First-principles data

| crystal | space group | case | method | remark | result |
|---|---|---|---|---|---|
| two-atom system of uncharged V and I in free space | - | lowest-lying state found, unrestricted orbitals | scalar-relativistic Hartree-Fock | unlike r2SCAN's | net number of unpaired electrons at 0.3 Å 2; net number of unpaired electrons at 0.35 Å 2; net number of unpaired electrons at 1 Å 4; net number of unpaired electrons at 1.2 Å 6; net number of unpaired electrons at 1.4 Å 6 |
| *SiH$_4$ → *SiH$_3$ + *H on Ir(111) predosed with silicon to 7.8 atoms nm⁻² | - | 1.03 nm² surface supercell | rev-vdW-DF2 | this method missed its lab check on clean surfaces' barriers | intrinsic activation energy of the surface step, from the adsorbed reactant 0.39 eV; E$_a$,rev (from separately adsorbed products) 1.37 eV; E$_{TS}$ − E(gas-phase reactant) 0.17 eV |
| gaseous SiBr(OMe)3 | - | name: bromotrimethoxysilane | ωB97M-V//ωB97X-D3(BJ) | the ion is at best metastable | Si(3s) character of the attached electron's orbital at the anion's equilibrium geometry 26 %; Si(3p) character of the attached electron's orbital at the anion's equilibrium geometry 25 %; Br(4p) character of the attached electron's orbital at the anion's equilibrium geometry 20 %; O(2p) character of the attached electron's orbital at the anion's equilibrium geometry 16 %; weight of the relaxed anion's excess-electron orbital outside the span of the occupied free-atom shells 6 %; r$_{rms}$ of the extra electron's orbital in the relaxed anion 2.1 Å |
| aqueous reaction H2O + H16OSi10 (SMILES O[Si]12[SiH2][SiH]3[SiH2][SiH]([SiH2][SiH]([SiH2]3)[SiH2]1)[SiH2]2) → H18O2Si10 (SMILES O[Si]1(O)[SiH2][SiH]2[SiH2][SiH]([SiH3])[SiH2][SiH]([SiH2]2)[SiH2]1) | - | 1 mol dm⁻³ in pure water, undissociated forms, no explicit solvent | ωB97M-V/SMD//B3LYP-D4 | checked against only a few measurements | free energy of reaction ΔG$_r$ (T = 25 °C) -58.8 kJ/mol; Δ$_r$E (electronic) -76.6 kJ/mol |
| two-atom system of uncharged C and Na in free space | - | lowest-lying state found, unrestricted orbitals | scalar-relativistic r²SCAN | - | net number of unpaired electrons at 0.3 Å 3; net number of unpaired electrons at 0.35 Å 3; net number of unpaired electrons at 0.4 Å 3; net number of unpaired electrons at 0.45 Å 3; net number of unpaired electrons at 0.5 Å 3; net number of unpaired electrons at 0.6 Å 3 |
| monoclinic gallium oxide | - | N dopant on an O site, 3-fold Ga-coordinated O site, mean distance 1.87 Å, total magnetic moment 1 μB for q = 0 and 0 μB for q = -1, metastable configuration for q = -1 | HISS | the host also self-traps holes; such values missed their lab check | luminescence band width at 0 K for capture of a hole by the defect with charge -1 0.58 eV |
| Al(C2H5)2Cp adsorbed on Al-terminated Al3Ta(110) | - | - | r²SCAN+rVV10//rev-vdW-DF2 | the same calculation in rev-vdW-DF2 missed its lab check on binding energies; some starts fell apart, so it may be short-lived | free energy of adsorption with harmonic vibrational contributions at 200 °C and 10 Pa 0.51 eV; free energy of adsorption with harmonic vibrational contributions at 300 °C and 10 Pa 0.79 eV; free energy of adsorption with harmonic vibrational contributions at 400 °C and 10 Pa 1.06 eV |
| SiH2I2 adsorbed on bare Si(100), with buckled dimers (p(2×2)) | - | coverage 0.85 per nm², intact | RPBE-D3//r²SCAN+rVV10 | the same calculation in r2SCAN+rVV10 missed its lab check; at best metastable, as a reacted form is lower in r2SCAN+rVV10 | E$_{slab}$+ads − E$_{slab}$ − E$_{ads}$,free -0.73 eV |
| two-atom system of uncharged Ag and Hf in free space | - | state: lowest found, energy reference: free atoms | scalar-relativistic CCSD(T) | not checked against measurements; lacks spin-orbit coupling, which matters here | interaction energy at a separation of 1.8 Å 6.122 eV; interaction energy at a separation of 2 Å 1.838 eV; interaction energy at a separation of 2.2 Å -0.135 eV; interaction energy at a separation of 2.4 Å -1.017 eV |
| amorphous HfO2 with 6.7 OH per nm² | - | reaction O-H* + MoO2Cl2 → O-MoO2Cl* + HCl, 1.19 nm² cell, gas at 10 Pa | transition-state theory on ωB97M-V//r²SCAN+rVV10 | r2SCAN+rVV10 missed its lab check on sticking probabilities; a lower path may exist; one patch of a glass that a learned potential made; with estimated vibrations | lg(r$_{net}$ / s⁻¹) per site, competing pathways excluded, T = 150 °C 4.2; lg(r$_{net}$ / s⁻¹) per site, competing pathways excluded, T = 250 °C 4.2; lg(r$_{net}$ / s⁻¹) per site, competing pathways excluded, T = 350 °C 4.2; lg(r$_{net}$ / s⁻¹) per site, competing pathways excluded, T = 450 °C 4.1 |
| bixbyite indium oxide | Ia$\bar{3}$ | S dopant on an O site, charge +1, spin 1/2, about C1 symmetry, nucleus: O with 4 In at 2.23 to 2.34 Å and 1 S at 2.38 Å, 2.38 Å from the atom with the most spin | HSE06 | this charge is never the stable one | ¹⁷O A-tensor eigenvalue of smallest magnitude -30.1 MHz; ¹⁷O principal hyperfine coupling constant (middle by magnitude) -30.3 MHz; largest-magnitude principal value of the ¹⁷O hyperfine tensor -224 MHz; core contribution to the ¹⁷O Fermi contact term 56.9 MHz |
| single Fe atom on a pristine graphene monolayer without a substrate | - | transition state for permeation through the layer | r²SCAN+rVV10 | - | magnitude of z relative to the sheet midplane 0.28 Å; Bader charge on the Fe atom 1.01 e; μ_Fe (Hirshfeld) 2.17 μB; total spin magnetic moment 2 μB; shortest Fe-C distance 1.81 Å; sheet distortion energy (E$_{dist}$) 12.73 eV |